DFT results

With r2SCAN meta-GGA, we obtain for Fe3Zn [Cmmm] a degree of elongation of the equilibrium particle shape of 1, a particle flatness (Wulff model) of 1.12, a proportion of the equilibrium particle surface occupied by the dominant facet type of 23 %, a mean surface energy of the equilibrium morphology of 2.06 J m-2, an E$_{form}$ (5 nm NP) of 0.196 eV per atom and a Wadell sphericity of the Wulff polyhedron of 0.96. With r2SCAN+rVV10, we obtain for Mg$_{3}$ZnTe$_{4}$ [P-43m] a degree of elongation of the equilibrium particle shape of 1, a particle flatness (Wulff model) of 1, a proportion of the equilibrium particle surface occupied by the dominant facet type of 100 %, a mean surface energy of the equilibrium morphology of 0.455 J m-2, an E$_{form}$ (5 nm NP) of -0.770 eV per atom and a Wadell sphericity of the Wulff polyhedron of 0.91.